transition-state theory on r2SCAN+rVV10 run on clean (111) facet of Cu, RuO4 adsorbed on a full inhibitor layer of hexanethiol (bound by HexSH → C6H13S* + ½ H2; 6.1 per nm²), lateral cell area 1.48 nm², under 10 Pa of gas (remark: not checked against measurements; the adsorbed precursor has a lower state, perhaps behind a barrier; with estimated vibrations) finished: log10 of the equilibrium fractional coverage by the intact molecule at 250 °C, ignoring reactions = -4.5